First-principles data

[PBE] Hf3ZrO8 in P-42m, neutral Zr-on-Hf antisite (site 2 of 2), 24-atom cell, from the pure elements (remark: doubtful: it includes the strain energy of another functional's geometry): formation energy = 0.31 eV
[PBE] NiPt3Si4 in I4mm, #107, neutral Pt vacancy defect (10-fold site), 32-atom cell, from the pure elements: formation energy = 2.47 eV
[rev-vdW-DF2] ScGe2SbTe5 in P3m1, neutral Te vacancy (next to 3 Sc), 36-atom cell, from the pure elements: formation energy = 3.24 eV
[PBEsol] hexagonal Na3Bi in P63/mmc, #194, neutral Na vacancy defect, 24-atom cell, Bi-rich (remark: doubtful): formation energy = 0.46 eV
[MACE-MPA-0 (machine-learned potential)] ordered Mg0.4Cd0.2Zn0.4O in Cm, #8, neutral Zn vacancy defect (site 1 of 2), 30-atom cell, from the pure elements: formation energy = 4.61 eV
[PBEsol] ZrSnTe4, neutral Te vacancy defect (next to 2 Sn and 1 Zr) in a sheet, 36-atom cell, from the pure elements (remark: doubtful: it includes the strain energy of another functional's geometry): formation energy = 0.47 eV
[PW91] InGa2AlO6 in Cm, neutral O vacancy (next to 2 Ga and 1 In), 30-atom cell, from the pure elements (remark: doubtful: it includes the strain energy of another functional's geometry): formation energy = 2.62 eV
[PBE] ordered BiSbSe0.5S0.5Te2, neutral Te vacancy defect (site 4 of 4) in a sheet, 20-atom cell, from the pure elements: formation energy = 1.22 eV
[PBE+D3] SnSSe in P-3m1, #164, neutral interstitial Sn, 24-atom cell, from the pure elements (remark: doubtful: it includes the strain energy of another functional's geometry): formation energy = 0.74 eV
[PBE+D3(BJ)] Al5N2PAs2 in R3m, #160, neutral Al vacancy defect (site 4 of 5), 30-atom cell, from the pure elements (remark: doubtful: it includes the strain energy of another functional's geometry): formation energy = 2.41 eV
[LDA] Hf2Si2PI in P4mm, neutral Hf vacancy (next to 4 I and 4 Si), 24-atom cell, from the pure elements (remark: doubtful: it includes the strain energy of another functional's geometry): formation energy = 2.10 eV
[PET-MAD-S 1.6 (machine-learned potential)] Ba2TiNbO6 in P4/mmm, #123, neutral Ba vacancy defect, 30-atom cell, from the pure elements: formation energy = 3.77 eV
[rev-vdW-DF2] MoTiSe2Te2 in P3m1, #156, neutral Te antisite on the Se site (next to 3 Mo), 24-atom cell, from the pure elements: formation energy = 0.51 eV
[vdW-DF-cx] Sn2CSi5 in Cmm2, #35, neutral Si vacancy defect (site 2 of 3), 32-atom cell, from the pure elements (remark: doubtful: it includes the strain energy of another functional's geometry): formation energy = 0.60 eV
[PET-OMAD-S (machine-learned potential)] Li4Au2GaAs in R3m, neutral Ga vacancy, 32-atom cell, from the pure elements: formation energy = 1.51 eV
[LAK] Ti2NbCN2 in P3m1, #156, neutral Ti vacancy defect (next to 6 N), 24-atom cell, from the pure elements (remark: doubtful: it includes the strain energy of another functional's geometry): formation energy = 2.85 eV